When orthorhombic ZnInNS (Pca2_1) is calculated with r2SCAN, the incompressibility is 105 GPa.
We ran r²SCAN+rVV10 on GaS (0001) on a cubic HfO2 (111) substrate and found that its W_sep is 0.468 J m-2, its d_min (film–substrate) is 3.19 Å and its interface dipole Δ is -0.601 eV.
We ran r²SCAN+rVV10 on V2AlC (0001) on an AlSb (110) substrate and found that its d_min (film–substrate) is 2.55 Å and its interface dipole Δ is 0.542 eV.
We ran r²SCAN+rVV10 on Fm-3m ZrN(100) on Pmc21 AlGaN2(010) [wurtzite (10-10)] (remark: this method failed a lab check: work of separation) and found that its W_sep is 1.85 J m-2.
We ran r²SCAN+rVV10 with HSE06 band edges on Ge (100) with a tetragonal BaTiO3 (100) overlayer and found that its valence band offset ΔE_v (positive if lower in Ge) is -3.08 eV and its conduction band offset ΔE_c (positive if lower in Ge) is -0.470 eV. Experimentally, the interface of Ge with BaTiO3 has a conduction band offset of 0.1 eV (in size, approximate; epitaxial a-axis film on Ge with half-monolayer Sr template).
When P4/nmm LaOCl(001) on P63/mmc InSe(0001) is calculated with r²SCAN+rVV10 with HSE06 band edges, the valence band offset ΔE_v (positive if lower in InSe) is -2.27 eV and the conduction band offset ΔE_c (positive if lower in InSe) is 2.21 eV.
We ran a dielectric-dependent hybrid + spin-orbit coupling on the junction between β-Ga2O3 and β-AlxIn1−xGaO3 (x = 0.75), (010) orientation, at the in-plane lattice constant of β-Al0.75In0.25GaO3 (remark: this method failed a lab check: barrier for holes) and found that its valence band offset ΔE_v (positive if lower in β-Al0.75In0.25GaO3) is -0.0204 eV.
We ran r²SCAN+rVV10 on Ir (111) bonded to SnO2 (100) (remark: this method failed a lab check: a work of adhesion's change between two substrates) and found that its W_sep is 1.62 J m-2, its min(W_sep, 2γ_metal) is 1.62 J m-2 and its angle of contact is 116 deg.
We ran r2SCAN on cubic YGa3 (Pm-3m) and found that its magnetic moment is 0.00 μ_B/atom.
When rhombohedral Sc6Zn2N (R-3) is calculated with r2SCAN, the ΔE_f is -0.67 eV/atom.
We ran r²SCAN+rVV10 on LaB6 (111) on a ZrPtGe (101) substrate and found that its W_sep is 2.26 J m-2, its d_min (film–substrate) is 2.11 Å and its contact potential difference Φ(LaB6) − Φ(ZrPtGe) is -0.696 eV.
We ran r2SCAN on tetragonal TiV2C (P4/nmm) and found that its largest local moment is 0.98 μB, its saturation magnetization is 0.00 T, its absolute DOS spin polarization at E_F is 0.00 % and its lowest energy among non-FM spin configurations, referenced to FM is -63 meV per magnetic atom.
We ran r²SCAN+rVV10 on TiN (100) on a PrOBr (001) substrate and found that its d_min (film–substrate) is 2.92 Å and its interface dipole Δ is -0.215 eV.
We ran r²SCAN+rVV10 on Ti6O (0001) on an AlSb (111)A substrate, fit 2 and found that its d_min (film–substrate) is 2.66 Å and its interface dipole Δ is 0.873 eV.
We ran HSE06 on hexagonal SrGa6Al6O19 (P6_3/mmc) and found that its computed smallest direct gap is 4.96 eV and its computed E_g^SOC is 4.96 eV.
When tetragonal ZrOsB (I4_1md) is calculated with r2SCAN, the epitaxial strain on diamond(001) (best symmetry-preserving lattice match) is 8.2 %, the minimum matching area A_min on diamond(001) for a misfit tolerance of 2% is 127 Å², the epitaxial strain on diamond (001) (best simple symmetry-preserving lattice match) is 8.2 % and the in-plane strain ε at the optimal simple epitaxial match with diamond(001) is 8.2 %.
When the (110) surface of Sc6In2N (Fm-3m) is calculated with r2SCAN, the work function Φ is 3.39 eV.
When MgCl2 (0001) on a Hf2N2S (0001) substrate, fit 2 is calculated with r²SCAN+rVV10, the W_sep is 0.239 J m-2, the d_min (film–substrate) is 3.30 Å and the interface dipole Δ is -0.222 eV.
When orthorhombic ordered In0.5Al0.5N (Pna2_1) is calculated with r2SCAN, the mass per unit volume is 5.54 g/cm3, the decomposition energy (negative if stable) is 14 meV atom⁻¹ and the atomisation energy per atom is 4.74 eV/atom.
We ran r2SCAN on trigonal ZnCr5S6 (P-31m) and found that its ΔE_f is -0.82 eV/atom.
When the YP (100)/SnF4 (001) interface is calculated with r²SCAN+rVV10 with HSE06 band edges (remark: this method failed a lab check: a barrier's change between two metals on one substrate), the electron Schottky barrier is 0.0276 eV and the hole Schottky barrier is 5.52 eV.
When PbF2 (110) on a KLuS2 (10-14) substrate is calculated with r²SCAN+rVV10, the W_sep is 0.856 J m-2, the d_min (film–substrate) is 2.09 Å and the interface dipole Δ is -0.573 eV.
When CaF2 (111) on a CdCl2 (0001) substrate is calculated with r²SCAN+rVV10, the W_sep is 0.296 J m-2, the d_min (film–substrate) is 3.18 Å and the interface dipole Δ is 0.218 eV.
When GaP (110) on a Ca2SnO4 (101) substrate is calculated with r²SCAN+rVV10, the W_sep is 1.01 J m-2, the d_min (film–substrate) is 1.89 Å and the interface dipole Δ is 1.62 eV.